DFT (PBEsol) gives Ru_Al at the Σ3 (111)[1-10] STGB in CsCl-type RhAl (one solute per 0.61 nm² of boundary area) (remark: not checked against measurements) a segregation energy from a substitutional site in bulk RhAl (negative if bound) (most stable site) of -0.40 eV.
r2SCAN meta-GGA predicts that Si on the Al site at the coincidence interface between RhAl(110) and O-terminated α-quartz SiO2(0001) (on the most loosely packed Al site, 1.25 nm²/solute, 10:6 matched surface cells, rotated 0°, SiO2 strained by 0.9%/-1.1%) (remark: not checked against measurements; an idealized interface, with no sites tried inside the SiO2; the partner has distorted) has a segregation energy from a substitutional site in bulk RhAl (negative if bound) of -0.65 eV.